At the r2SCAN meta-GGA level, an N dangling bond (back-bonded to two Si) near the nitrided SiO₂/Si(001) interface (d_int = 2.0 Å (in a-SiO₂, from interface #2)) (remark: one site in one model; shallow levels aren't counted) shows a stable charge q for EV ≤ EF ≤ EC of Si of -1 e.